formula	system	method	remark	min E_seg vs. substitutional solute in bulk TiSi2 (E_seg < 0: segregation favored) [eV]
Si-site Al at the (011) twin boundary in the C54 phase of TiSi2	areal solute density 1/1.13 nm⁻², indices referred to a cell with a < b < c	RPBE	not checked against measurements	0.00